Simulation summary

An N atom (in C9H24HfN3; bonded to 2 C and Hf; accepting an H bond from O) of the adsorbed product of the step O-H* + Hf(NEtMe)4 → O-Hf(NEtMe)3* + HNEtMe on a-SiO2 functionalized with OH at 4.1 groups/nm² (coverage 0.69 per nm²) was studied in HSE06 ΔSCF on r2SCAN+rVV10 geometries (remark: not checked against measurements; one small patch, and a learned potential made the glass; the surface is metastable, as it has a lower form; the product may have lower forms), where its N 1s core-level shift relative to N bonded to 2 C and one Hf in gas-phase Hf(NEtMe)4 equals 0.91 eV.